We ran transition-state theory on rev-vdW-DF2//r2SCAN+rVV10 (no better than guessing on published processes) on the initial uptake of (diisopropylamino)silane after the inhibitor butanethiol (100 Pa; a layer with a one-molecule gap in each cell wherever it stays) on adsorbate-free Cu(111) against model SiOCH (methylated a-SiO2, 2.8 Si-bound CH3 and 1.4 OH per square nanometre) (under 10 Pa of precursor) (remark: this method missed its lab check on sticking probabilities; first steps on ideal surfaces, not a film's selectivity; one patch of a glass that a learned potential made; the slab may have a lower form; this approach missed its lab check on selectivity; uptake on Cu(111) may be too high) and found that its log10 of the uptake selectivity for Cu(111) over SiOCH (ratio of rates) at 150 °C is -24.0 and its log10 of the uptake selectivity for Cu(111) over SiOCH (ratio of rates) at 250 °C is -19.1.